Computed values

| Crystal | Space group | System | Functional | Remark | Surface formation energy [J/m^2] |
|---|---|---|---|---|---|
| BaIrO6Pd(11-20) surface | P312 | 10.5 Å film | HSE06 hybrid DFT | doubtful: it includes the strain energy of another functional's geometry | 1.07 |
| As3Sc2Ti(110) surface | I4/mmm | 8.0 Å film | HSE06 hybrid DFT | doubtful: it includes the strain energy of another functional's geometry | 0.63 |
| Al5PdRh4(110) surface | P4/mmm | 6.3 Å film | HSE06 hybrid DFT | doubtful: it includes the strain energy of another functional's geometry | 1.97 |
| Ge2LaLi(001) surface | Pnma | 21.5 Å film | DFT-LDA | doubtful: it includes the strain energy of another functional's geometry | 1.12 |
| Pd5V2(110) surface | C2/c | 8.7 Å film | DFT (PBEsol) | - | 1.94 |
| Sr4Zn(101) surface | I4/m | 14.9 Å film | r2SCAN meta-GGA | - | 0.54 |
| Al4IrRh(010) surface | C2/m | 5.4 Å film | MACE-MPA-0 (machine-learned potential) | - | 1.92 |
| CsHNaP(11-20) surface | P3m1 | 20.3 Å film | HISS | doubtful: it includes the strain energy of another functional's geometry | 0.33 |
| Cd3S2Te(010) surface | Fdd2 | 6.4 Å film | DFT (PBEsol) | - | 0.34 |
| Li3TaO4 | C2/m | (010) surface, 7.6 Å film | r2SCAN meta-GGA | - | 1.66 |
| YbB12 | Fm-3m | (001) surface, 7.5 Å film | r2SCAN meta-GGA | - | 3.87 |
| Ag2GaY8(100) surface | C2/m | 8.4 Å film | DFT-LDA | doubtful: it includes the strain energy of another functional's geometry | 1.40 |
| CuK2NbSe4(100) surface | Fddd | 4.3 Å film | PET-MAD-S 1.6 (machine-learned potential) | - | 0.94 |
| Ru3RhCo3 | R3m | (11-20) surface, 3.9 Å film | PET-OMat-S (machine-learned potential) | - | 2.54 |
| CmO2(110) surface | Fm-3m | 9.5 Å film | LDA+U | - | 1.27 |
| Sc2RuAl3 | P63/mmc | (10-10) surface, 13.7 Å film | DFT (PBEsol) | - | 1.55 |
| C3Hf2Ta2(001) surface | C2/m | 5.3 Å film | SCAN+rVV10 | doubtful: it includes the strain energy of another functional's geometry | 2.80 |
| GeNiRh2(110) surface | Fm-3m | 4.2 Å film | DFT (PBEsol) | - | 1.89 |
| Pb4SnSTe4 | Cm | (010) surface, 9.1 Å film | vdW-DF3-opt2 | doubtful: it includes the strain energy of another functional's geometry | 0.38 |
| AlCu3Pt4(100) surface | C2/m | 5.9 Å film | r2SCAN meta-GGA | - | 2.01 |
| AsNb2Ti(100) surface | I-4 | 10.2 Å film | r2SCAN meta-GGA | - | 2.19 |
| Si7C | I-42m | (100) surface, 7.8 Å film | DFT (PBEsol) | - | 1.71 |
| HKS(100) surface | Cmcm | 4.6 Å film | WC | doubtful: it includes the strain energy of another functional's geometry | 0.14 |
| Zr3RuFe2 | P4/mmm | (101) surface, 6.0 Å film | PET-OMat-S (machine-learned potential) | - | 2.24 |
| Au3In2Pt(100) surface | C2/m | 19.0 Å film | DFT-LDA | doubtful: it includes the strain energy of another functional's geometry | 1.40 |
| Al4IrNi2Rh(110) surface | P4/mmm | 4.1 Å film | N12 | doubtful: it includes the strain energy of another functional's geometry | 2.08 |
| MoSiZr(100) surface | Pnma | 3.5 Å film | DFT (PBEsol) | - | 2.82 |
| Al2Ta3(100) surface | P4/mbm | 6.9 Å film | MACE-MPA-0 (machine-learned potential) | - | 2.35 |
| HgPd(110) surface | P213 | 11.0 Å film | PET-MAD-S 1.6 (machine-learned potential) | - | 0.75 |
| Zr3GeO | Cmcm | (110) surface, 6.7 Å film | HSE06 hybrid DFT | doubtful: it includes the strain energy of another functional's geometry | 1.89 |
| Hf2Ti3CN4 | I4mm | (110) surface, 8.7 Å film | r2SCAN meta-GGA | - | 1.49 |
| AlBiS2(001) surface | P2/c | 11.8 Å film | PET-OMat-S (machine-learned potential) | - | 0.27 |